Calculated properties

magnesium gold germanide (Mg2AuGe) (space group P4/mmm) was studied in r2SCAN meta-GGA, where its zz component of the Mg electric-field-gradient tensor in its principal axis system equals 0.13 ×10²¹ V/m², its electric field gradient asymmetry η at the magnesium nucleus equals 0.00, its Mg NQCC (absolute value) equals 0.634 MHz, its highest ν_NQR(Mg) equals 0.190 MHz, its zz component of the Ge electric-field-gradient tensor in its principal axis system equals -4.09 ×10²¹ V/m² and its electric field gradient asymmetry η at the germanium nucleus equals 0.00.
Within r2SCAN meta-GGA, PtSSe2Y4 (space group P2/m) is found to have a G-modulus of 41.2 GPa, a modulus of elasticity of 105 GPa, a Poisson's ratio ν of 0.27, a volumetric mass density of 6.47 g/cm3, a bulk modulus under hydrostatic loading of 75.2 GPa and a universal anisotropy index A^U of 0.66.
KInI2 (space group P4/mmm) was studied in r2SCAN+rVV10 shifted to the HSE06 gap, where its n_∞ equals 2.25, its electronic part of the relative permittivity (ε_el) equals 5.07, its refractive index at a wavelength of 589 nm equals 2.57, its zero-frequency electronic birefringence Δn(0) equals 0.002, its birefringence (λ = 589 nm) equals 0.005 and its direct-transition absorption onset at α = 1 × 10⁴ cm⁻¹ equals 2.00 eV.
Within r2SCAN meta-GGA, MgZnAl3 intermetallic (space group P21/m) is found to have a perceptual lightness L* of 94, a CIELAB red-green coordinate a* of 0.00, a CIE 1976 b* coordinate of 0.00 and a C* (CIELAB color) of 0.00.
La3Y4 intermetallic (space group I4/mmm) was studied in r2SCAN meta-GGA, where its single-crystal elastic constant C11 equals 67.5 GPa, its single-crystal elastic constant C12 equals 2.8 GPa, its single-crystal elastic constant C13 equals 24.0 GPa, its single-crystal elastic constant C33 equals 50.0 GPa, its single-crystal elastic constant C44 equals 32.4 GPa and its single-crystal elastic constant C66 equals 14.4 GPa.
NbMn2Co3 intermetallic (space group Cmmm) was studied in r2SCAN meta-GGA, where its E_form equals -0.2 eV per atom.
rubidium potassium tin sulfide (RbKSnS3) (space group P-1) was studied in r2SCAN+rVV10, where its splitting of the top two valence bands equals 0.02 eV.
lithium cadmium gallium sulfide (LiCd2GaS4) (space group I-42m) was studied in r2SCAN meta-GGA, where its ratio of bulk modulus to shear modulus equals 2.63, its longitudinal sound velocity equals 4.47 km/s, its transverse sound velocity equals 2.24 km/s, its v_m equals 2.52 km/s, its Debye temperature equals 265 K and its glass limit of κ_lat equals 0.62 W/mK.
Within r2SCAN meta-GGA, Ba2Ir2Ga intermetallic (space group C2/c) is found to have an Im ε_inter at ħω = 0.5 eV of 18, an Im ε_inter at ħω = 0.75 eV of 22, an Im ε_inter at ħω = 1 eV of 18, an Im ε_inter at ħω = 1.25 eV of 18, an Im ε_inter at ħω = 1.5 eV of 18 and an Im ε_inter at ħω = 2 eV of 17.
Within r2SCAN meta-GGA, Ba2Sr3Al5Sn intermetallic (space group P-6m2) is found to have a single-crystal elastic constant C11 of 63.1 GPa, a single-crystal elastic constant C12 of 13.8 GPa, a single-crystal elastic constant C13 of 24.1 GPa, a single-crystal elastic constant C33 of 65.8 GPa and a single-crystal elastic constant C44 of 18.6 GPa.
cesium uranium vanadium oxide (CsUVO6) (space group P21/c) was studied in r2SCAN meta-GGA, where its 3d orbital population per V atom (occupied states) equals 2.9, its band center ε_3d − E_VBM of occupied V states equals -3.25 eV, its 2p orbital population per O atom (occupied states) equals 4.6 and its band center ε_2p − E_VBM of occupied O states equals -2.20 eV.
Within r2SCAN meta-GGA, magnesium niobium cobalt boride (Mg2NbCo5B2) (space group P4/mbm) is found to have a total magnetic moment per atom of 0.0 Bohr magnetons per atom.